Simulation summary

According to DFT-r2SCAN, cleavage through a sheet of Mo on Al sites in the (111) plane of cubic aluminum (Fm-3m) (Mo areal density 3.63 nm⁻², i.e. 1 per 4 in-plane primitive cells, uncharged cell, interlayer spacing 2.30 Å at the cut) (remark: not checked against measurements) has a relaxed W_sep (total for the two surfaces) of 2.15 J m⁻².